Computed values

- Co1 Ru4 V5 (P4/mmm, tetragonal): PET-OMat-S (machine-learned potential) cell volume per atom 13.3 Å3/atom
- Ce1 Ni2 P2 (I4/mmm, tetragonal), +1.6% biaxial strain in the (100) plane: PET-OMat-S (machine-learned potential) cell volume per atom 14.9 Å3/atom
- Mn1 Te4 Ti1 (P-3m1, trigonal): r²SCAN+rVV10 cell volume per atom 27.2 Å3/atom
- Hg4 S3 Se1 (Cmmm, orthorhombic): PBEsol cell volume per atom 21.0 Å3/atom